Computed values

We ran r²SCAN on FeTi$_{5}$N$_{6}$ [C2/m, monoclinic] and found that its mean Bader charge on iron atoms is 1.27 e, its mean Bader charge on titanium atoms is 1.89 e and its mean Bader charge on nitrogen atoms is -1.78 e.